{"compound": "CoSi2", "space_group": "Fm-3m", "system": "freestanding 3.07-nm-thick (111)-oriented thin film, conduction along [10-1] at 300 K, partitioned by atomic-sphere projection weights, slab of 30 atomic layers cleaved to leave Si 0.77 Å above the underlying Co plane on each face, ordered array of 8.2 H adatoms per nm² on the upper face", "method": "DFT (r2SCAN)", "share of the ballistic conductance (on the adsorbed H) [%]": 0.1, "share of the ballistic conductance (layer 1 from the top, Si) [%]": 0.8, "share of the ballistic conductance (layer 2 from the top, Co) [%]": 4.2, "share of the ballistic conductance (layer 3 from the top, Si) [%]": 0.6, "share of the ballistic conductance (layer 4 from the top, Si) [%]": 0.7, "share of the ballistic conductance (layer 5 from the top, Co) [%]": 5.9}
{"compound": "PtAl", "space_group": "P213", "system": "free-standing 1.69 nm thick (111) film, 24 atomic layers, unlike faces with the top one Pt-terminated and cut 0.87 Å above the next Al layer, 300 K, current along [10-1], by projection on atomic spheres", "method": "DFT (r2SCAN)", "share of the ballistic conductance (layer 13 from the top, Pt) [%]": 2.3, "share of the ballistic conductance (layer 14 from the top, Al) [%]": 1.0, "share of the ballistic conductance (layer 15 from the top, Pt) [%]": 7.0, "share of the ballistic conductance (layer 16 from the top, Al) [%]": 0.2, "share of the ballistic conductance (layer 17 from the top, Pt) [%]": 2.6, "share of the ballistic conductance (layer 18 from the top, Al) [%]": 1.0}
{"compound": "TaN", "space_group": "P-6m2", "system": "free-standing 0.44 nm thick (11-20) film, 3 atomic layers, 300 K, current along [0001], by projection on atomic spheres", "method": "DFT (r2SCAN)", "remark": "magnetic here, unlike the bulk, perhaps spuriously", "share of the ballistic conductance (layer 1 from the top, Ta/N) [%]": 35.0, "share of the ballistic conductance (layer 2 from the top, Ta/N) [%]": 29.9}
{"compound": "CuAl2", "space_group": "I4/mcm", "system": "freestanding 3-nm-thick (101)-oriented thin film, 48 atomic layers, Al termination top and bottom, bulk-truncated d_12(Al–Cu) = 0.34 Å, 300 K, I ∥ [1-1-1], site-projected within atomic spheres", "method": "DFT (r2SCAN)", "share of the ballistic conductance (layer 7 from the top, Al) [%]": 1.3, "share of the ballistic conductance (layer 8 from the top, Cu) [%]": 3.5, "share of the ballistic conductance (layer 9 from the top, Al) [%]": 1.5, "share of the ballistic conductance (layer 10 from the top, Al) [%]": 1.5, "share of the ballistic conductance (layer 11 from the top, Cu) [%]": 3.5, "share of the ballistic conductance (layer 12 from the top, Al) [%]": 1.4}
{"compound": "CoSi", "space_group": "P213", "system": "freestanding 1.1-nm-thick (100)-oriented thin film, 20 atomic layers, Co/Si termination on both surfaces, each cut 0.87 Å above the next Co/Si layer, ordered O adlayer on the top surface at 5.2 atoms/nm², T = 300 K, transport along the higher-conductance in-plane <100> direction, projected onto atomic spheres", "method": "DFT (r2SCAN)", "remark": "magnetic here, unlike the bulk, perhaps spuriously", "share of the ballistic conductance (layer 12 from the top, Co) [%]": 11.1, "share of the ballistic conductance (layer 13 from the top, Co) [%]": 12.6, "share of the ballistic conductance (layer 14 from the top, Si) [%]": 0.8, "share of the ballistic conductance (layer 15 from the top, Si) [%]": 0.6, "share of the ballistic conductance (layer 16 from the top, Co) [%]": 9.5, "share of the ballistic conductance (layer 17 from the top, Co) [%]": 16.0}
{"compound": "Au", "space_group": "Fm-3m", "system": "freestanding 3.06-nm-thick (110)-oriented thin film, 21 monolayers, 300 K, transport along [1-10], projected onto atomic spheres", "method": "DFT (r2SCAN)", "share of the ballistic conductance (layer 1 from the top) [%]": 4.6, "share of the ballistic conductance (layer 2 from the top) [%]": 4.9, "share of the ballistic conductance (layer 3 from the top) [%]": 4.7, "share of the ballistic conductance (layer 4 from the top) [%]": 4.7, "share of the ballistic conductance (layer 5 from the top) [%]": 4.8, "share of the ballistic conductance (layer 6 from the top) [%]": 4.7}
{"compound": "Cu", "space_group": "Fm-3m", "system": "freestanding 3.1-nm-thick (111)-oriented thin film, 15 monolayers, 300 K, transport along [10-1], projected onto atomic spheres", "method": "DFT (r2SCAN)", "share of the ballistic conductance (layer 7 from the top) [%]": 6.7, "share of the ballistic conductance (layer 8 from the top) [%]": 6.7}
{"compound": "NiSi", "space_group": "Pnma", "system": "free-standing 1.11 nm thick (001) film, 16 atomic layers, both faces Si-terminated and cut 0.59 Å above the next Ni layer, 300 K, current along [010], by projection on atomic spheres", "method": "DFT (r2SCAN)", "share of the ballistic conductance (layer 1 from the top, Si) [%]": 5.0, "share of the ballistic conductance (layer 2 from the top, Ni) [%]": 12.2, "share of the ballistic conductance (layer 3 from the top, Ni) [%]": 10.4, "share of the ballistic conductance (layer 4 from the top, Si) [%]": 2.1, "share of the ballistic conductance (layer 5 from the top, Si) [%]": 2.0, "share of the ballistic conductance (layer 6 from the top, Ni) [%]": 8.3}
{"compound": "Nb", "space_group": "Im-3m", "system": "free-standing 1.06 nm diameter [100] nanowire, 16 atoms per repeat, 300 K, current along the wire, by projection on atomic spheres", "method": "DFT (r2SCAN)", "remark": "magnetic here, unlike the bulk, perhaps spuriously; another spin state competes; the k-mesh may miscount a channel", "share of the ballistic conductance (on the undercoordinated atoms) [%]": 86.0}
{"compound": "Mo", "space_group": "Im-3m", "system": "freestanding 1.78-nm-thick (110)-oriented thin film, slab of 8 atomic layers, ordered F adlayer (7.1 atoms/nm²) on the top surface, 300 K, transport along [1-1-1], projected onto atomic spheres", "method": "DFT (r2SCAN)", "share of the ballistic conductance (layer 6 from the top) [%]": 11.4, "share of the ballistic conductance (layer 7 from the top) [%]": 10.6, "share of the ballistic conductance (layer 8 from the top) [%]": 20.7}
{"compound": "MoP", "space_group": "P-6m2", "system": "freestanding 3.08-nm-thick (10-10)-oriented thin film, asymmetric slab of 22 atomic layers, P-terminated top surface, T = 300 K, transport along [0001], projected onto atomic spheres", "method": "DFT (r2SCAN)", "share of the ballistic conductance (layer 1 from the top, P) [%]": 2.0, "share of the ballistic conductance (layer 2 from the top, Mo) [%]": 13.6, "share of the ballistic conductance (layer 3 from the top, P) [%]": 0.8, "share of the ballistic conductance (layer 4 from the top, Mo) [%]": 7.8, "share of the ballistic conductance (layer 5 from the top, P) [%]": 0.7, "share of the ballistic conductance (layer 6 from the top, Mo) [%]": 7.8}
{"compound": "WC", "space_group": "P-6m2", "system": "freestanding 0.51-nm-thick (10-10)-oriented thin film, asymmetric slab of 4 atomic layers, C-terminated top surface, T = 300 K, transport along [0001], projected onto atomic spheres", "method": "DFT (r2SCAN)", "remark": "magnetic here, unlike the bulk, perhaps spuriously; functionals differ widely on its moments", "share of the ballistic conductance (layer 1 from the top, C) [%]": 6.7, "share of the ballistic conductance (layer 2 from the top, W) [%]": 18.4, "share of the ballistic conductance (layer 3 from the top, C) [%]": 6.5, "share of the ballistic conductance (layer 4 from the top, W) [%]": 68.4}